First-principles data

PBE run on NbWTi2O8 (space group Cm), neutral O vacancy (site 8 of 8), 36-atom cell finished: D(E) averaged from about 0.4 eV below to about 0.4 eV above EF = 0.254 states/eV per atom
r2SCAN run on Al1 N1 Ti2 (space group P63/mmc, #194), neutral vacancy on the Ti sublattice, cell size N_atoms = 32 finished: D(E) averaged from about 0.4 eV below to about 0.4 eV above EF = 0.413 states/eV per atom
PBEsol run on C3 Ge1 Pb1 Si2 Sn1 (space group Pm, #6) finished: D(E) averaged from about 0.4 eV below to about 0.4 eV above EF = 0.069 states/eV per atom, alloy formation enthalpy from the Pmm2 parent compounds GeSi3C3Sn and GePb3C3Sn = 73.59 meV per atom
SCAN run on Ge4 Si2 Ta3 (space group C222, #21) finished: D(E) averaged from about 0.4 eV below to about 0.4 eV above EF = 0.308 states/eV per atom
PBEsol run on Ag1 Pt2 Zn1 (space group P4/mmm, #123), neutral Zn on the Pt site, cell size N_atoms = 32 finished: D(E) averaged from about 0.4 eV below to about 0.4 eV above EF = 0.397 states/eV per atom
PBE+D3(BJ) run on ordered Ta0.75Nb0.25Se2 (space group P-6m2, #187) finished: D(E) averaged from about 0.4 eV below to about 0.4 eV above EF = 0.547 states/eV per atom
r2SCAN run on Hf1 P2 Sr1 (space group R-3m, #166) finished: D(E) averaged from about 0.4 eV below to about 0.4 eV above EF = 0.114 states/eV per atom
r2SCAN run on In1 Li1 (space group Pm-3m, #221), neutral vacancy on the In sublattice, cell size N_atoms = 32 finished: D(E) averaged from about 0.4 eV below to about 0.4 eV above EF = 0.300 states/eV per atom
LDA run on Ir1 Li1 O6 Sr3 (space group R-3c, #167) finished: D(E) averaged from about 0.4 eV below to about 0.4 eV above EF = 0.502 states/eV per atom, degree of spin polarisation around EF = -21.17 %, maximum spin magnetic moment on a single atom = 0.646 μB
PBEsol run on Ag5 Cu1 Ge2 (space group Pmm2, #25) finished: D(E) averaged from about 0.4 eV below to about 0.4 eV above EF = 0.265 states/eV per atom
RPBE run on Pd1 Pt3 Si4 (space group Pm, #6) finished: D(E) averaged from about 0.4 eV below to about 0.4 eV above EF = 0.249 states/eV per atom
PBEsol run on ordered TiGe0.5Si1.5 (space group C2, #5), Ga at the Ge position, sublattice concentration 1/6 finished: D(E) averaged from about 0.4 eV below to about 0.4 eV above EF = 0.379 states/eV per atom
PBEsol run on As1 Nb1 P1 (space group C2/m, #12), neutral As on the Nb site, cell size N_atoms = 36 finished: D(E) averaged from about 0.4 eV below to about 0.4 eV above EF = 0.254 states/eV per atom
r2SCAN run on Cu2 Si2 Th1 (space group I4/mmm, #139), neutral native Cu interstitial, cell size N_atoms = 25 finished: D(E) averaged from about 0.4 eV below to about 0.4 eV above EF = 0.290 states/eV per atom
PBEsol run on CaF2-type CoSi2 finished: D(E) averaged from about 0.4 eV below to about 0.4 eV above EF = 0.337 states/eV per atom
GFN1-xTB (tight binding) run on R8 Ge, Sn substitutional (site 1 of 2), Sn doping level: 6.25% finished: D(E) averaged from about 0.4 eV below to about 0.4 eV above EF = 0.210 states/eV per atom